| formula | case | experimental value | functional | result |
|---|---|---|---|---|
| Sn2SeTe | two-dimensional crystal, at the lattice parameters of Ge2SeTe | - | rev-vdW-DF2 | average nearest-neighbor distance ⟨dNN⟩ 2.882 Å; thickness excluding van der Waals radii 9.253 Å; average distance from the Sn site to the atoms in its nearest-neighbour shell 2.920 Å |
| InSb-I | - | a = 6.46 Å | PBEsol | average nearest-neighbor distance ⟨dNN⟩ 2.824 Å; a-axis length 6.522 Å; average distance from the In site to its 4 nearest neighbors 2.824 Å |